Computed values

PBEsol gives Ca₂CuF₈ (space group C2/m, #12) (biaxial ε_∥ = +1%, (010) plane) a volume of 13 Å³/atom.